formula  space group  case  method  remark  theoretical band gap [eV]  expt.
CsCl-type YRh  -  -2.25% [001] uniaxial strain, lateral dimensions fixed  r²SCAN  -  0.00  -
bismuth sulfobromide (BiSBr)  Pnma  constrained to the BiSCl lattice  PBE0@PBE  -  3.18  unstrained BiSBr (SbSI type, Pnma): band gap 1.88 eV
SnS2  -  sheet, +2% uniaxial strain along a shortest lattice vector  r²SCAN+D3(BJ)  -  1.83  -
In4N2PAs  I-42m  -  LDA  -  0.00  -
cubic BiAlO3  -  at 6 GPa  PBEsol+D3(BJ)  -  1.69  -
WMo2S6  -  sheet, +1.2% biaxial strain in its plane  HSE06  -  1.85  -
ordered Mg0.5Zn0.5O  R3m  -4.5% equibiaxial strain in (0001), other strain components zero  PBEsol  -  1.73  Mg0.5Zn0.5O (alloy): band gap 4.5 eV (film, metastable solid solution)
ordered Hf0.5Zr0.5O2  Pmmn  -0.8% (001) biaxial strain  GLLB-SC  -  7.40  -
potassium metaantimonate (KSbO3)  Pm-3m  at 2 GPa  RPBE  -  0.00  -
Ni2Pt2GeSi3  Pm  at 7.5 GPa  PBEsol  -  0.00  -
potassium copper chloride KCuCl2  P4/mmm  -  AM05  -  0.44  -
Al3PAsSb  Imm2  on the lattice of Ga3PAsSb  PBEsol0  -  2.35  -
GeSSe  -  sheet  LDA  doubtful: the gap is so narrow that the bands may be crossed or inverted  0.02  -
intermetallic Cu2Zn  I4/mmm  constrained to the Ag2Zn lattice  PBEsol  -  0.00  -
SnSb2Te4  -  sheet  HSE03  -  0.85  -
SnTeSeO8  P3m1  -  HSE06@PBE  -  2.69  -
CsCNS  Pnma  -  HSE06@PBE  -  5.40  -
MgScS2I  I-4m2  on the lattice of MgScSe2I  r²SCANh  -  3.01  -
intermetallic RuCoCuAl3  Amm2  -2.4% uniaxial deformation along [100]  PBE  -  0.00  -
HfTiO4  I41/amd  -  AM05  -  3.59  HfTiO4 (orthorhombic, Pbcn): optical gap 3.42 eV (film, annealed, indirect allowed transition, XPS Hf:Ti 0.38:0.62, optical absorption)
anatase titanium dioxide  -  +2.4% (001) biaxial strain  PBE0  -  4.12  unstrained TiO2 (anatase, I41/amd): band gap 3.2 eV
intermetallic SrSnPb2  P4/mmm  at 1.5 GPa  r²SCAN  -  0.00  -
gallium aluminum arsenide GaAl2As3  P3m1  -  PBEsol  -  1.06  -
MgCdSSe  R3m  -  HSE06  -  1.69  -